Simulation summary

Crystal; Symmetry; Method; Result
AlTaZr2B8; P6/mmm, No. 191; DFT (r2SCAN); formation enthalpy -0.69 eV/atom
AuRh2Ca6; Immm, No. 71; DFT (r2SCAN); "shortest Rh–Rh bond length 2.65 Å; shortest Ca–Rh bond length 2.84 Å; shortest Rh–Au bond length 2.95 Å; shortest Ca–Au bond length 3.21 Å"
C18H24CuN2O12; P-1; r2SCAN+rVV10; formation enthalpy -0.53 eV/atom
SrCa3Mn2O8; P4mm; r2SCAN+U; "C11 299 GPa; C12 74.0 GPa; C13 85.3 GPa; C33 285 GPa; C44 83.7 GPa; C66 93.3 GPa"
Sn2Ga3NiSc3; P-62m, No. 189; DFT (r2SCAN); "imaginary part of the interband dielectric function at 0.5 eV 16; imaginary part of the interband dielectric function at 0.75 eV 14; imaginary part of the interband dielectric function at 1 eV 21; imaginary part of the interband dielectric function at 1.25 eV 29; imaginary part of the interband dielectric function at 1.5 eV 29; imaginary part of the interband dielectric function at 2 eV 20"
In3AuSr3Ge2; P-62m, No. 189; DFT (r2SCAN); "real part of the dielectric function at 633 nm -3.3; imaginary permittivity ε″ at 633 nm 32"
La4SrON4; I4/m, No. 87; r2SCAN shifted to the HSE06 gap; "calculated offset of the absorption onset above the band gap 0.01 eV; direct absorption onset at α = 10 μm⁻¹ 1.74 eV; α_dir(589 nm) 15 per μm; limiting efficiency of a 0.5-micrometre-thick solar cell based on the direct absorption spectrum 32.5 %"
IrScY; Pnma, No. 62; DFT (r2SCAN); "real part of the dielectric function at 633 nm 2.7; imaginary permittivity ε″ at 633 nm 16"
AlLa2SrO; P4/mmm, No. 123; r2SCAN+rVV10; "average QTAIM charge of Sr 1.20 e; average QTAIM charge of La 1.12 e; average QTAIM charge of Al -1.95 e; average QTAIM charge of O -1.48 e"
ZrPuF7; P21, No. 4; DFT (r2SCAN); Pu magnetic moment 4.38 Bohr magnetons
ZnPd3Sc2; P-3m1, No. 164; DFT (r2SCAN); "unscreened Drude plasma energy 4.73 eV; smallest principal Drude plasma energy ħω_p 4.57 eV; lowest-energy plasmon 11.63 eV; quasi-static Q_LSPR (−ε1/ε2) at 633 nm 0.83; solar absorptance of an opaque sample 35 %; luminous transmittance T_lum for a 10 nm thin film 54 %"
SnAlSe2; I4/mcm, No. 140; r2SCAN+rVV10; bulk modulus 40 GPa
AgPuH2Cl8; P-1; r2SCAN+rVV10; "energy above the convex hull 33 meV atom⁻¹; E_coh per atom 3.05 eV/atom; density ρ 3.67 g/cc; energy of formation including the spin-orbit interaction -1.228 eV/atom"
LiNaCsSb; P21/m, No. 11; hybrid DFT (HSE06); calculated electronic band gap 1.22 eV
PbV2P4O14; P-1, No. 2; r2SCAN+U; "dE_g/dP 0.7 meV/GPa; calculated bandgap volume deformation potential αV -0.05 eV; logarithmic volume derivative of the magnetic moment 0.09; bulk modulus B 70.7 GPa"
ZnK2SbH; P21/m, No. 11; r2SCAN+rVV10 shifted to the HSE06 gap; "n∞ 2.44; high-frequency dielectric constant 5.93; refractive index at 589 nm 2.97; zero-frequency electronic birefringence Δn(0) 0.521; optical birefringence at 589 nm 1.022; direct absorption onset at α = 1 μm⁻¹ 2.42 eV"